First-principles data

formula; system; theory; shortest bond from adsorbate H to surface Ru [Å]; H-H bond length within the adsorbate [Å]
H2 adsorbed on Ru(0001) precovered with 6.9 CH3 per nm²; 1.02 nm² cell; rev-vdW-DF2; 1.73; 0.93